Computed values

| crystal | system | method | closest nonbonded contact between adsorbate H and surface Se [angstrom] |
|---|---|---|---|
| RuCp2 adsorbed on a free monolayer of WSe2 | coverage 0.66 × 10¹⁴ cm⁻², molecular state | r2SCAN+rVV10 | 2.94 |